DFT results

## alpha-Al₂O₃ in R-3c, rhombohedral, Hf-vacancy pair (Hf_Al–Va_O), charge +1, atom: Hf with 5 O at 1.99 to 2.27 Å, part of the defect
r2SCAN results
remark: the vacancy's electrons may be shared out unevenly
net Bader charge on Hf in the ground state: 1.50 e

## Nb₄N₃ in I4/mmm, tetragonal, vacancy-mediated migration of Hf, Nb-site substitutional–vacancy pair, vacancy also on the Nb site
r2SCAN results
Bader atomic charge of hafnium in the transition-state configuration: 1.54 e
m_Hf at the TS: 0 Bohr magnetons
saddle-point relaxation volume: 0.3 Å³
minimum Hf-N distance at the transition state: 2.15 Å

## hydroxylated m-HfO₂(-111) surface with terminal OH, bridging OH and H₂O coverages of 2.3, 2.3 and 2.3 nm⁻², surface Hf atom (bonded to 6 O, and to Cl of the adsorbate; 1.9 Å below the adsorbate-free surface's top heavy atom; one of 2 alike) beside reacted Si2Cl6 (split into Cl4Si2 (on O) and 2 × Cl (on Hf)), adsorption density 0.76 nm⁻²
r2SCAN on r2SCAN+rVV10 geometries results
remark: other products may be lower
net Bader charge of the hafnium atom in the ground state: 2.65 e
Bader charge on core-ionised Hf, counting the hole's positive charge: 2.78 e
peak-to-peak variation of the initial-state hafnium 4f7/2 shift among like atoms: 0.20 eV

## an extra Hf atom in amorphous Ta39Al14N47, relaxed from the largest voids, mean over sites
r2SCAN results
remark: a learned potential made the glass
QB(Hf), relaxed site: 1.98 e
Bader volume of Hf at rest: 12.3 Å³
magnetic moment of Hf at its equilibrium site: 0 Bohr magnetons
nearest-neighbor distance of Hf in the relaxed structure: 2.13 Å

## ZrSi₂ in Cmcm, orthorhombic, substitutional Hf on the Si site (Hf_Si), lowest-energy inequivalent site
r2SCAN results
Bader charge on Hf: 0.90 e
local magnetic moment on Hf: 0 Bohr magnetons
V_rel: 11.9 Å³
closest Hf-Si contact: 2.76 Å
closest Hf-Zr contact: 2.82 Å

## hydroxylated monoclinic ZrO2(-111), with 4.5 bridging OH per nm², Hf atom (bonded to 4 F, and to 2 O of the surface) of intact adsorbed HfF4, coverage 0.75 per nm²
r2SCAN on r2SCAN+rVV10 geometries results
remark: a bond of the surface opens
net Bader charge of the hafnium atom in the ground state: 2.74 e
Bader charge on core-ionised Hf, counting the hole's positive charge: 2.96 e
screening electrons gained by the adsorbate with the core hole (Bader count, which overstates charge transfer): 0.38